Calculated properties

Formula & Case & Method & Remark & Lower limit of log10 of the uptake-rate ratio Cu(111)/SiO2 at 150 °C & Lower limit of log10 of the uptake-rate ratio Cu(111)/SiO2 at 250 °C & Upper bound on log10 of the uptake-rate ratio, Cu(111) to SiO2, at 150 °C & Upper bound on log10 of the uptake-rate ratio, Cu(111) to SiO2, at 250 °C \\
\hline
Cu(111) (clean) vs. a-SiO2 (4.1 OH nm⁻²) & initial uptake of HfCl4 after the inhibitor pivalic acid (100 Pa; a full layer wherever it stays), precursor supplied at 10 Pa & transition-state theory on optB88-vdW//r2SCAN+rVV10 (no better than guessing on published processes) & r2SCAN+rVV10 missed its lab check on sticking probabilities; first steps on ideal surfaces, not a film's selectivity; one patch of a glass that a learned potential made; the limits are for a further step that takes 1 s or no time; the slab has a lower form; this approach missed its lab check on selectivity; uptake on Cu(111) is rough; uptake on SiO2 may be too low & -15.4 & -13.3 & -7.7 & -6.8 \\